compound  space group  case  functional  remark  result
monoclinic indium gallium zinc oxide (InGaZnO4)  #10  Va_Ga–W_In pair, ordered cation arrangement, most stable geometry at each charge q  DD-r2SCAN  the supercell may bias an open shell's anisotropy; not checked against measurements  lowest principal value of the elastic dipole (positive if it expands the crystal) (charge +1, Fermi level at the valence band top) -1.2 eV; middle principal value of the elastic dipole (positive if it expands the crystal) (charge +1, Fermi level at the valence band top) 2.8 eV; highest principal value of the elastic dipole (positive if it expands the crystal) (charge +1, Fermi level at the valence band top) 5.6 eV
amorphous Si3N4 with surface densities of 4.3 NH2 and 4.3 NH per nm²  -  reaction RuO4 → RuO4* (in which the surface's Si-N bond parts) at a full inhibitor layer of 2,2,6,6-tetramethyl-3,5-heptanedione (enol) (bound by Hthd + NH2* → C11H19O2* + NH3; 1.7 per nm²), less one molecule per cell,, 1.16 nm² surface unit cell, gas-phase pressure of 10 Pa  transition-state theory on r2SCAN+rVV10  not checked against measurements; from a constrained structure, not a true saddle; its edge-sharing tetrahedra may be unusually reactive; one patch of a glass that a learned potential made; the final products' energy is unknown; the reference layer relaxed to a lower form; the slab has a lower form; with estimated vibrations  log10 of the net rate per site in s⁻¹, ignoring competing reactions (150 °C) -41.5; log10 of the net rate per site in s⁻¹, ignoring competing reactions (250 °C) -33.4; log10 of the net rate per site in s⁻¹, ignoring competing reactions (350 °C) -27.9
cubic cobalt silicide (CoSi2)  #225  Sn_i  r2SCAN  -  relaxation volume (192-site supercell) 21.1 Å³; distance from the defect atom to the nearest Si atom 2.58 Å; Bader charge of the Sn defect atom 0.77 e
reaction Ti(C6H6)* → Ti(cyclo[CCHCHCHCHCH])* + H* on Si-terminated C54-TiSi2(111)  -  -  rev-vdW-DF2  the barrier may be too low, as DFT didn't follow the whole path  C-H distance in the transition state (breaking bond) 1.89 Å; magnitude of the transition state's imaginary frequency (rigid slab) 134 cm-1; net Bader charge on the adsorbate in the transition state -0.05 e; zero-point correction to the forward barrier -0.19 eV
reaction AlH(Cp)* → AlH* + (Cp)* on Al-terminated θ-CuAl2(001)  -  -  optB88-vdW//rev-vdW-DF2  the same calculation in rev-vdW-DF2 missed its lab check  activation barrier from the adsorbed reactant 0.30 eV
Al at a (10-13)[1-210] STGB in hcp Ru  -  with 1.5 solute atoms per square nanometre  PBEsol  the same calculation in r2SCAN missed its lab check  segregation energy from its most stable site in bulk Ru (negative if bound) (most stable site) -0.55 eV
monoclinic HfO2  -  Br_O, oxygen site having 3 hafnium neighbours, mean distance 2.08 Å, excess of spin-up over spin-down worth 1 μB at charge +4 and 0 μB at charge +3  r2SCAN  it has rearranged away from the named sites; one charge is never the lowest (negative U); one charge would lose its carrier to a band; the host also self-traps holes; such energies were too low in their lab check  vertical photoionization energy (hole release from charge +4) 0.40 eV
monoclinic La5B2N6  #12  r2SCAN-optimized geometry with lattice parameters b < c < a  HSE06 + Boltzmann transport with a constant mean free path  not checked against measurements  transverse orbital magnetoresistance Δρ/ρ (averaged over three axes, with field times mean free path at 100 T nm) 0.40 %; transverse orbital magnetoresistance Δρ/ρ (averaged over three axes, with field times mean free path at 1000 T nm) 31 %; longitudinal orbital magnetoresistance Δρ/ρ (averaged over three axes, with field times mean free path at 100 T nm) 0.053 %; longitudinal orbital magnetoresistance Δρ/ρ (averaged over three axes, with field times mean free path at 1000 T nm) 3.4 %
transition state 2 of the Si(NHSiH3)2F-NHSiH3 + H2F3⁻ reaction in water (Si-N cleavage, silicon nitride cluster model)  -  3 further explicit waters, etchant at 1 mol/L, associative path; at this point: 4 H transfers  B3LYP-D4/C-PCM  -  Si-N distance (bond to the leaving group) 1.729 Å; magnitude of the imaginary frequency 923 cm-1
substitutional Al on the Ni site at the 52.2° Σ75 (3 -4 0)/(2 -11 10) asymmetric grain boundary in CsCl-type NiAl  -  most stable configuration found, antisite areal density 3.25 nm⁻²  r2SCAN + Landauer transport  this method missed its lab check on pure metals' clean boundaries; includes any change in the boundary's own structure; may not be converged  specific resistance added to the clean boundary's 0.057 fΩ m²
SiCl2 on a Si(100)-(2×1) slab whose dimer atoms each carry one H  -  coverage 0.85 per nm², reacted: its Si on 2 Si, inserted into a surface bond, and in the surface 1 Si-Si bond opened  ωB97M-V//r2SCAN+rVV10  not checked against measurements; other products may be lower  reactive adsorption energy from the gas (negative if exothermic) -0.80 eV
wurtzite AlN with Li on 8.33% of the cation sites and P on 8.33% of the cation sites  -  stress-free, one quasi-random Al40Li4P4N48 cell, single domain  r2SCAN  not checked against measurements  piezoelectric constant e33 1.18 C/m²; piezoelectric constant e31 -0.51 C/m²; piezoelectric constant e15 -0.25 C/m²; piezoelectric constant e31,f of a clamped film -0.90 C/m²
Ta-doped Rh(100) (one substitutional dopant, site 1.8 Å below the surface)  -  -  rev-vdW-DF2  -  height of Ta above the clean surface's top atoms -1.74 Å; displacement of Ta from the lattice site 0.08 Å; distance from Ta to the nearest Rh 2.62 Å; Bader charge of Ta 1.48 e; largest displacement of a host atom 0.04 Å
gaseous SiCl2(NCMe)  -  name: (acetonitrile)dichlorosilicon  binary-encounter-Bethe (BEB) theory on Hartree-Fock orbitals with an ωB97M-V threshold  not checked against measurements  total electron-impact ionization cross section at 10 eV 0.500 Å²; total electron-impact ionization cross section at 12 eV 1.17 Å²; total electron-impact ionization cross section at 15 eV 3.12 Å²; total electron-impact ionization cross section at 20 eV 6.62 Å²; total electron-impact ionization cross section at 30 eV 11.5 Å²; total electron-impact ionization cross section at 50 eV 15.3 Å²
gas-phase dissociative electron capture by [GeF4(py)] producing F⁻ and neutral [GeF3(py)]  -  py: pyridine  r2SCAN-D4//ωB97X-D3(BJ)  not checked against measurements  thermochemical threshold energy at 0 K 2.02 eV
an interstitial N2 molecule in amorphous In-Ga-Zn oxide (In:Ga:Zn = 3:1:1)  -  at a site beside a void where it rests at charge 0 as an N2 molecule, with N bonded to no metal, and N bonded to no metal, Fermi level at the conduction band minimum, against N2 gas  r2SCAN  a learned potential made the glass; not checked against measurements; without dispersion; one site in one model  formation energy (charge 0) 0.55 eV
Sn-doped, O-deficient polar orthorhombic Pca2_1 HfO2 with Sn on 3.12% of cation sites and uncompensated vacancies on 1.56% of O sites  -  no applied stress, one quasirandom Hf31SnO63 supercell, single-domain homogeneous reversal, Pbcm-mediated, O crossing from one side of the cation planes to the other  r2SCAN+rVV10  this method missed its lab check; real films switch at far lower fields  intrinsic coercive field from the path's steepest slope (forward) 16.1 MV/cm; intrinsic coercive field from the path's steepest slope (backward) 16.1 MV/cm
gaseous GeH3Cl  -  name: chlorogermane  binary-encounter-Bethe (BEB) theory on Hartree-Fock orbitals with an ωB97M-V threshold  -  peak total electron-impact ionization cross section 7.84 Å²
(0001)-oriented wurtzite GaN between short-circuited hafnium-terminated HfN(111) electrodes  -  film with 8 cation planes, rocksalt HfN coherently strained to it, no domain walls  LDA on r2SCAN+rVV10 geometries  not checked against measurements; an interface reacted; a band edge is near the Fermi level in r2SCAN+rVV10, so carriers may spill into the film  out-of-plane electric field in the film (negative if it opposes the polarization) -6.3 MV/cm
single Na impurity atom in a bond-switched amorphous SiO2 network at ordinary density  -  Fermi energy at midgap  DD-PBE0 on r2SCAN geometries  not checked against measurements; the glass is a bond-switching model  most stable charge state 1 e
magnesium–scandium neutral-atom pair in isolation  -  lowest-lying electronic state obtained  scalar-relativistic r2SCAN  -  energy of the next electron configuration found above the lowest (1.2 Å apart) 0.81 eV; energy of the next electron configuration found above the lowest (1.3 Å apart) 0.55 eV; energy of the next electron configuration found above the lowest (1.4 Å apart) 0.29 eV; energy of the next electron configuration found above the lowest (1.6 Å apart) 0.04 eV; energy of the next electron configuration found above the lowest (1.8 Å apart) 0.25 eV; energy of the next electron configuration found above the lowest (2 Å apart) 0.53 eV
a single Cu adatom on Ta(110) with Zn in a quarter of its top layer  -  -  r2SCAN+rVV10  this method missed its lab check on metal adatoms; the added element's arrangement is assumed  adsorption energy from the free atom (negative if bound) -3.914 eV
the aqueous cleavage of the Si-O bond of Si(CH3)3-OSiH3 (a cluster model of a low-k organosilicate) by HF with H3O⁺  -  3 further explicit waters, etchant at 1 mol/L, its parts already together, direct path with no adduct  r2SCAN-D4/SMD//B3LYP-D4  this method missed its lab check  Gibbs energy barrier at 25 °C (largest rise from the reactants or any minimum reached first) 85.5 kJ/mol; log10 of the Eyring rate per bond in s⁻¹ (25 °C, 1 mol/L of preassociated etchant) -2.2
a-InZnO (In:Zn = 2:1)  -  O atom (bonded to 4 In; 3.49 Å from the defect) at interstitial H (charge -1; as H on metal; nearest metals Zn at 1.6 Å, In at 2.1 Å, In at 3.1 Å, In at 3.6 Å and Zn at 3.6 Å)  r2SCAN  not checked against measurements; a learned potential made the glass; usually not the lowest form at this charge; without the cell's charged background, about 0.2 eV higher per unit of positive charge; with the core hole its sign may differ  initial-state O 1s binding-energy shift (relative to its element's mean in the defect-free film) -0.17 eV; initial-state O 1s binding-energy shift (relative to the same atom without the defect) -0.15 eV
protolysis of C2H3O2S⁻ in water (C2H3O2S⁻ ⇌ C2H2O2S²⁻ + H⁺)  -  ligand, in any protonation state: thioglycolate  DLPNO-CCSD(T)/CBS//B3LYP-D4 plus ωB97M-V/SMD solvation with no outer waters and a literature proton hydration energy  the same calculation in ωB97M-V/SMD missed its lab check; the method's mean absolute error on like measurements is 3.2 log units  pKa at 25 °C 20.4
beryllium–strontium neutral-atom pair in isolation  -  pair energy minus the sum of the isolated-atom energies, lowest state found  scalar-relativistic r2SCAN  not checked against measurements  interaction energy (0.1 Å apart) 10495.7 eV; interaction energy (0.125 Å apart) 7256.1 eV; interaction energy (0.15 Å apart) 5243.4 eV; interaction energy (0.2 Å apart) 3027.7 eV; interaction energy (0.25 Å apart) 1946.9 eV; interaction energy (0.3 Å apart) 1346.9 eV
chromium–bismuth neutral-atom pair in isolation  -  pair energy minus the sum of the isolated-atom energies, lowest state found  scalar-relativistic CCSD(T)  not checked against measurements  interaction energy (1 Å apart) 200.7 eV
TS of the addition reaction OsO4(g) + CH4(g) → OsO2(CH3O)(OH)(g)  -  on the singlet potential energy surface  ωB97X-D3(BJ)  -  magnitude of the imaginary frequency 1350 cm-1; Os-C distance (additional bond between the two reactants) 3.27 Å; Os-C Mayer bond order (additional bond between the two reactants) 0.21; total Hirshfeld charge on the first reactant's atoms -0.17 e
CHCCHCC(ads) on IrAl(110) with Al/Ir termination  -  -  rev-vdW-DF2  -  shortest bond from adsorbate C to surface Ir 1.98 Å; shortest bond from adsorbate C to surface Al 2.16 Å; longest C-C bond length within the adsorbate 1.44 Å; longest C-H bond length within the adsorbate 1.10 Å
cleavage of the Si–H bond in the SiGe cluster model SiH(GeH3)F-H by aqueous F⁻  -  plus 3 explicit H2O, etchant conc. 1 M, proceeding associatively  DLPNO-CCSD(T)/CBS//B3LYP-D4 plus ωB97M-V/SMD solvation  this method missed its lab check; the change with temperature is unreliable  log10 of the Eyring rate per bond in s⁻¹ (80 °C, 1 mol/L of etchant) -3.9
an isolated pair of neutral Cr and Ga atoms  -  lowest electronic state found, relative to the separate atoms  scalar-relativistic Hartree-Fock  not checked against measurements  interaction energy (0.25 Å apart) 7999.1 eV; interaction energy (0.3 Å apart) 5188.7 eV; interaction energy (0.35 Å apart) 3558.2 eV; interaction energy (0.4 Å apart) 2510.1 eV; interaction energy (0.45 Å apart) 1730.7 eV; interaction energy (0.5 Å apart) 1220.4 eV
hcp Sc  P63/mmc  -  RPBE  -  change in relaxed volume from rev-vdW-DF2's 6.9 %